According to HSE06, harmonic, Sr3CuFe2O8 (Pmm2) has a highest phonon at Γ without the LO shift by HSE06 of 600 cm⁻¹, a most imaginary phonon (negative, or 0 if there is none) by HSE06 of -271 cm⁻¹, a lowest optical phonon at Γ (negative if imaginary) by HSE06 of -15 cm⁻¹, a lowest phonon among the waves that double the cell (negative if imaginary) by HSE06 of -271 cm⁻¹ and a top of the phonon spectrum by HSE06 of 603 cm⁻¹. According to r²SCAN, the (110) face of Hf₄O (Cmce, no. 64) has a work function of 3.75 eV. At the r²SCAN+U level, the (100) face of MnZnCa₆O₈ (P4/mmm, no. 123) (remark: perhaps lowered by a distortion) shows a surface energy of 0.73 J/m2. According to r²SCAN, ScGd₃O₆ (R3̄, no. 148) has a bulk modulus of 150 GPa. At the HSE level, Ba2PbCeO6 (R-3) shows a volume of 16.2 Å³/atom. At the r²SCAN level, Co₃Mn₂Si (Cmmm, no. 65) shows a shear modulus of 124 GPa and a Young's modulus of 310 GPa. At the r²SCAN level, SnCaSr (Pnma, no. 62) shows a lattice thermal conductivity along a at 300 K by the Boltzmann equation in r2SCAN of 1.87 W/(m K), a lattice thermal conductivity along b at 300 K by the Boltzmann equation in r2SCAN of 2.22 W/(m K), a lattice thermal conductivity along c at 300 K by the Boltzmann equation in r2SCAN of 1.97 W/(m K), a free path beyond which half of the heat is carried at 300 K by the Boltzmann equation in r2SCAN of 25.6 nm, a mean lattice thermal conductivity with one isotope of each element at 300 K by the Boltzmann equation in r2SCAN of 2.05 W/(m K) and a share of the heat-carrying phonons' scattering that is by four-phonon collisions at 300 K by the Boltzmann equation in r2SCAN of 12.0 %. According to r²SCAN, the (100) face of Pb₂Zr₆O (P4/mnc, no. 128) has a surface energy of 1.41 J/m2. According to r²SCAN+rVV10, the (30-2) surface of C6O2N4F6 (P21/c) has a surface energy of 0.12 J/m2. At the r²SCAN level, Zn₂MoV₂TiC₂ (P3m1, no. 156) (remark: the magnetic order is undecided) shows a largest atomic moment of 0.12 μB, a magnetisation of 0.02 T, a size of the spin polarisation at Fermi level of 3 % and a lead of parallel spins over the best other order of 2 meV per magnetic atom. At the r²SCAN+rVV10 level, TaRu2 (I4/mmm) shows a bulk modulus of 285 GPa. At the r²SCAN level, Na2GeTeO6 (P-31c) shows a lattice thermal conductivity along a at 300 K by the Boltzmann equation in r2SCAN of 10.62 W/(m K), a lattice thermal conductivity along b at 300 K by the Boltzmann equation in r2SCAN of 10.62 W/(m K), a lattice thermal conductivity along c at 300 K by the Boltzmann equation in r2SCAN of 3.21 W/(m K), a free path beyond which half of the heat is carried at 300 K by the Boltzmann equation in r2SCAN of 34.5 nm, a mean lattice thermal conductivity with one isotope of each element at 300 K by the Boltzmann equation in r2SCAN of 8.24 W/(m K) and a share of the heat-carrying phonons' scattering that is by four-phonon collisions at 300 K by the Boltzmann equation in r2SCAN of 7.2 %. At the rev-vdW-DF2 level, LiBa2Zn (R3m) shows a net moment of 0.00 μB/atom. At the r²SCAN level, Zn₅Ni₂La (Immm, no. 71) shows a phonon-limited resistivity at 300 K of 20.5 μΩ cm. According to Boltzmann equation in r²SCAN, Li2EuGeSe4 (I-42m) has a share of the lattice thermal conductivity that is tunnelling between modes in r2SCAN at 300 K of 5.47 % and a mean width of the phonons, as a share of their frequency, in r2SCAN at 300 K of 2.3 %. At the HSE06, on the structure from r²SCANh level, Rb₂TeS₄ (C2/m, no. 12) shows an electronic permittivity in HSE06 of 5.24.